Computed values

According to PBE0-D3(BJ), the gas-phase reaction BH2(OH) → BH(OH) + H has a B-H distance to the leaving ligand in the reactant of 1.201 Å, a total Wiberg-Mayer bond order to the leaving ligand of 0.97, a relaxed force constant of the bond that breaks of 362 N/m, a Bader charge on the leaving ligand in the reactant of -0.65 e and an electronic dissociation energy to unrelaxed fragments of 442 kJ/mol.

According to PBE0-D3(BJ), the gas-phase reaction BH2I → BHI + H has a B-H distance to the leaving ligand in the reactant of 1.187 Å, a total Wiberg-Mayer bond order to the leaving ligand of 0.98, a relaxed force constant of the bond that breaks of 392 N/m, a Bader charge on the leaving ligand in the reactant of -0.62 e and an electronic dissociation energy to unrelaxed fragments of 441 kJ/mol.

According to PBE0-D3(BJ), the gas-phase reaction BH2(NEtMe) → BH(NEtMe) + H has a B-H distance to the leaving ligand in the reactant of 1.197 Å, a total Wiberg-Mayer bond order to the leaving ligand of 0.98, a relaxed force constant of the bond that breaks of 368 N/m, a Bader charge on the leaving ligand in the reactant of -0.64 e and an electronic dissociation energy to unrelaxed fragments of 451 kJ/mol.